DFT results

With PBEsol on r2SCAN geometries, we obtain for substitutional Sn on the Ta site in amorphous Cu₅₀Ta₅₀ (mean over sites) (remark: not checked against measurements; a learned potential made the glass; only 2 sites gave a value; sites were chosen for an easy hop of the host's atom) a solute–vacancy binding energy for an adjacent Ta vacancy (positive = attraction) of 0.38 eV and a migration barrier into a neighboring Ta vacancy of 0.21 eV.

Calculations on substitutional Ga on the Ta site in amorphous Ta₂N (mean over sites) with PBEsol on r2SCAN geometries (remark: not checked against measurements; a learned potential made the glass; only 1 site gave a value; sites were chosen for an easy hop of the host's atom) yield a solute–vacancy binding energy for an adjacent Ta vacancy (positive = attraction) of 0.37 eV, a migration barrier into a neighboring Ta vacancy of 0.40 eV and an activation energy offset from tantalum self-diffusion by vacancy hopping (migration energy difference minus vacancy binding energy) of -0.56 eV.

With r²SCAN, we obtain for P on Ta's site in amorphous TaN (mean over sites) (remark: not checked against measurements; a learned potential made the glass; some hops don't start from their lowest state; some hops differ from the host atom's; sites were chosen for an easy hop of the host's atom) a solute–vacancy binding energy for an adjacent Ta vacancy (positive = attraction) of 0.30 eV and an activation energy offset from tantalum self-diffusion by vacancy hopping (migration energy difference minus vacancy binding energy) of -1.21 eV.